Computed values

With PBEsol on HSE06 geometries, we obtain for a C dangling bond (backed by three C, a C on a Si site of the top layer) with added OH (charge 0; 0.2 Å into the amorphous SiO2 from the interface at the Si face (0001) of 4H-SiC; nearest its centre are O at 0.5 Å, H at 0.9 Å and C at 1.1 Å) in a stack of SiO2/4H-SiC (polar faces, model 4) (remark: atoms' shifts narrowly missed their lab check; one small model of the interface) an initial-state C 1s binding-energy shift caused by the defect (one atom 1.1 Å from the defect's centre) of 1.49 eV, an initial-state C 1s binding-energy shift caused by the defect (one atom 2.1 Å from the defect's centre) of -0.05 eV, an initial-state C 1s binding-energy shift caused by the defect (one atom 2.2 Å from the defect's centre) of -0.05 eV, an initial-state C 1s binding-energy shift caused by the defect (one atom 2.3 Å from the defect's centre) of -0.07 eV, an initial-state O 1s binding-energy shift caused by the defect (one atom 2.8 Å from the defect's centre) of 0.20 eV and an initial-state Si 2p binding-energy shift caused by the defect (one atom 2.9 Å from the defect's centre) of 0.09 eV.